Tl<sub>4</sub>P<sub>2</sub>O<sub>7</sub> (thallium(I) pyrophosphate) (P-3m1) was studied in the study of doping limits (r2SCAN, against HSE06's band edges), where its depth of the n-type pinning level below the bottom of the conduction band equals 0.93 eV. Within DFT-r2SCAN, ScWO<sub>4</sub> (P-1) is found to have an E<sub>form</sub> of -2.89 eV per atom.